Computed values

vdW-DF-cx gives ZrNb2C (Cmmm) a density of states within about 0.2 eV of the Fermi level of 0.641 states/eV per atom and a mean Fermi velocity of 3.117 10⁵ m/s.
DFT-PBEsol predicts that HfZrVN2 (R3m) has a volume of 12 Å³ per atom.
DFT-PBEsol predicts that Rb2Mg2PAs (P4mm) has a calculated band gap of 1.3 eV.
DFT-r2SCAN predicts that RuCu4 (I4/mmm) has a formation energy of 0.1 eV per atom.
DFT-HSE06 gives BaMnO2 (Cmcm) a formation energy of -2.1 eV per atom.
DFT-PBEsol gives HfV2N (P4/nmm) a lowest optical phonon at the zone centre (negative if imaginary) of 89.87 cm⁻¹.
DFT-PBEsol predicts that CaRhSn (P4/nmm) has an elastic constant C33 of 98.11 GPa, an elastic constant C44 of 19.65 GPa, a Poisson's ratio (Hill average) of 0.299, a longitudinal speed of sound in a polycrystal of 4.053 km/s, a transverse speed of sound in a polycrystal of 2.169 km/s and an elastic Debye temperature of 255.2 K.
DFT-HSE06 predicts that Mo4GeC2Sb (P-6m2) has a calculated band gap of 0.0 eV.